rev-vdW-DF2//r2SCAN+rVV10 predicts that the reaction SiH4 → SiH3* + H* (dissociative adsorption) on pristine Pt(111) surface (slab model with a 1.07 nm² lateral cell) (remark: not checked against measurements; its electronic state is in doubt; other bonds change too) has a ΔE_rxn from the separated reactants to the product of -2.53 eV.